DFT results

crystal; symmetry; measured; method; density [g/cm3]; E_compound − E_competing phases [meV/atom]; cohesive energy per atom [eV/atom]
YTaO4 (yttrium tantalate); No. 141; YTaO4 (phase not stated): density = 7.5 g/cm³ (Nb-activated phosphor); r²SCAN; 6.32; 143; 7.33